Calculated properties

With TPSS, we obtain for orthorhombic TaTi3Si4 in Pmmm (remark: doubtful: it includes the strain energy of another functional's geometry) an energy of formation of -0.51 eV per atom. With DFT (PBE), we obtain for cubic Mn3AlC in Pm-3m (opposite spins on successive (111) layers) a density of states within about 0.4 eV of the Fermi level of 0.828 states/eV per atom, a largest spin moment on one atom of 1.536 μB and an energy relative to the ferromagnetic start of 8.28 meV per Mn atom. Experiment gives Mn3AlC (perovskite type, Pm-3m) an ordered moment of 1.25 μB (for Mn).